{"formula": "SrPt3P", "sg": "P4/nmm", "xc": "DFT (r2SCAN)", "calculated density [g/cm^3]": 12.68, "ΔE vs. competing phases [meV per atom]": -48, "Fermi-level density of states [per eV per atom]": 0.45}
{"formula": "Sn2Cs3Cl7", "sg": "I4/mmm, tetragonal", "xc": "r²SCAN+rVV10", "magnetization M [μ_B/atom]": 0.00}
{"formula": "La3V2N6", "sg": "I4/mmm", "xc": "DFT (r2SCAN)", "magnetization M [μ_B/atom]": 0.00}
{"formula": "AuTh", "sg": "Cmcm, orthorhombic", "xc": "DFT (r2SCAN)", "theoretical bandgap [eV]": 0.00}
{"formula": "AlO(OH)", "sg": "Cmc21", "xc": "r²SCAN+D4", "theoretical direct gap E_g^dir [eV]": 6.25}
{"formula": "Al3BC", "sg": "P6_3/mmc, hexagonal", "xc": "DFT (r2SCAN)", "heat of formation [eV per atom]": -0.03}
{"formula": "RhNa3F6", "sg": "Fm-3m, cubic", "xc": "r²SCAN, of the electrons alone, at long wavelengths", "optical birefringence": 0.000, "index of refraction (n)": 1.460}
{"formula": "YNi3Be2", "sg": "P6/mmm", "xc": "DFT (r2SCAN)", "ρ(300 K) [uOhm cm]": 11.8}
{"formula": "RbSbTe2", "sg": "R-3m, rhombohedral", "xc": "hybrid DFT (HSE06)", "theoretical direct gap E_g^dir [eV]": 1.63}
{"formula": "RuBa3N3", "sg": "P6_3/m, hexagonal", "xc": "r²SCAN+rVV10", "largest site-resolved magnetic moment [μB]": 0.64, "saturation magnetisation μ_0M_s [T]": 0.00, "magnitude of the spin polarization at the Fermi level [%]": 0.0, "energetic preference for ferromagnetism over the lowest-lying alternative ordering [meV per magnetic atom]": -53}
{"formula": "Zr2AsSe", "sg": "R-3m", "xc": "DFT (r2SCAN)", "atomic volume [Å³ per atom]": 20.9}
{"formula": "Ta2Ni3Se8", "sg": "Pbam", "xc": "DFT (r2SCAN)", "calculated density [g/cm^3]": 6.92, "ΔE vs. competing phases [meV per atom]": -34, "crystal binding energy relative to isolated atoms [eV per atom]": 4.54}